Computed values

We ran HSE06 on trigonal WSn3S6Te2 in P3m1, trigonal and found that its mean density of states in a window of roughly ±0.4 eV centred on E_F is 0.155 states/eV per atom.

We ran PBEsol on trigonal BaLa2Se3 in P-3m1, trigonal (sheared by +1.2% between the [11-20] and [0001] axes) and found that its computed E_g is 0.0 eV.

We ran PET-MAD-S 1.6 (machine-learned potential) on rhombohedral SrIrCuZn in R3m, rhombohedral and found that its lowest ω_opt(Γ) (< 0 if imaginary) is 64.87 cm-1.

When tetragonal La2GeMoO8 in I-4, tetragonal (+2.4% equibiaxial strain in (001), other strain components zero) is calculated with PBEsol (remark: without LO-TO splitting), the highest Γ-point phonon frequency is 862 cm-1.

When tetragonal Mg6NiPtPd4 in I4/mmm, tetragonal is calculated with PBEsol+DMFT, the highest long-lived on-site d-electron moment in the paramagnetic (PM) phase is 0.072 μ_B, the largest instantaneous d-shell magnetic moment is 0.874 μ_B and the quasiparticle mass renormalization is 1.085.

We ran MACE-MPA-0 (machine-learned potential) on tetragonal LaCoAl5 in P4/mmm, tetragonal (remark: without LO-TO splitting) and found that its highest Γ-point phonon frequency is 364 cm-1.

We ran HSE06 on trigonal TiSn3S3Se5 in P3m1, trigonal and found that its computed E_g is 1.0 eV.

We ran LDA on orthorhombic BaPtAu4 in Cmmm, orthorhombic (remark: without LO-TO splitting) and found that its highest Γ-point phonon frequency is 198 cm-1.

We ran r²SCAN on tetragonal Sc2AuIn in P4/mmm, tetragonal (external pressure of 0.5 GPa) and found that its computed E_g is 0.0 eV.

When monoclinic Ag2LaYSe4 in P2/m, monoclinic is calculated with r2SCAN0, the computed smallest valence-to-conduction band gap at the same k-point is 3.774 eV.

We ran HSE06 on LaTiPt2Ge2 in P-3m1 (remark: without LO-TO splitting) and found that its highest Γ-point phonon frequency is 232 cm-1.

We ran LDA on orthorhombic Cu2SiS3 in Imm2, orthorhombic and found that its lowest ω_opt(Γ) (< 0 if imaginary) is 75.41 cm-1.